Calculated properties

Q: What does r2SCAN give for rhombohedral YScS2 [R-3m]?
A: The magnetic moment is 0.00 μB per atom.

Q: What does r2SCAN+U give for La2CoGaO6 [R-3] (no spin)?
A: The bulk modulus is 195 GPa.

Q: What does PBEsol give for hexagonal SrNi2Ge [P6_3/mmc]?
A: The phonon-limited resistivity at 300 K is 11.2 μΩ cm.

Q: What does HSE06 give for orthorhombic BaCuSbSe3 [Cmcm]?
A: The magnetic moment is 0.00 μB per atom.

Q: What does DD-r2SCANH with spin-orbit coupling give for tetragonal CaHg2F4 [I4/mmm]?
A: The calculated band gap is 3.25 eV.

Q: What does r2SCAN give for hexagonal NaSnN [P6_3mc]?
A: The static dielectric constant is 12.4.

Task: estimate the r2SCAN result for cubic FeTe2 [Pa-3].
Answer: formation energy -0.04 eV per atom
Measurements on FeTe2 (Pnnm) find a formation enthalpy of -17.2 kcal/mol (298 K).

Task: estimate the r2SCAN+rVV10 result for K2LuF5 [Cmcm].
Answer: static dielectric constant 6.2

Task: estimate the r2SCAN result for hexagonal Pt2InSb [P-6m2].
Answer: formation energy -0.57 eV per atom

Q: What does r2SCAN, averaged at 300 K give for BiBO3 [Cc]?
A: The mean hole mass is 2.18 mₑ.

Q: What does DD-r2SCANH with spin-orbit coupling give for monoclinic RbMo2SbO8 [C2/c]?
A: The calculated band gap is 2.77 eV.

Q: What does PBEsol give for Pd2AgH [P-3m1]?
A: The volume is 12.0 Å³ per atom.

Q: What does a learned potential, quasi-harmonic to first order, on a structure that the potential relaxed and DFT didn't give for Zr2CSb [P63/mmc]?
A: The thermal expansion along c at 300 K by a learned potential is 9.9 10⁻⁶/K.

Task: estimate the r2SCAN with the coupling to phonons result for trigonal CuBe4 [P-3m1].
Answer: Sommerfeld coefficient γ in r2SCAN 2.64 mJ/(mol K²)

Q: What does r2SCAN+rVV10 with independent particles and HSE06's gap, where absorption reaches 1 per μm give for trigonal W4P4Se5S6 [P3] (remark: by direct transitions alone, 0.20 eV above the indirect gap)?
A: The photon energy at which absorption reaches 1 per μm is 2.21 eV.

Task: estimate the r2SCAN result for rhombohedral Pt3CuAs8 [R-3].
Answer: volume 18.0 Å³ per atom